First-principles data

Calculations on Sr2Pd2Mn2Si3Ge (C2) with GGA-PBEsol yield an energy relative to the composition-weighted average of SrPdMnGe₂ and SrPdMnSi₂ in their I4̄m2 forms of 0.313 meV/atom, a ν_VRH of 0.252, an isotropic aggregate VP of 4.960 km s⁻¹, a shear sound speed (polycrystalline) of 2.857 km s⁻¹ and a Debye temperature from elastic wave velocities of 360.4 K.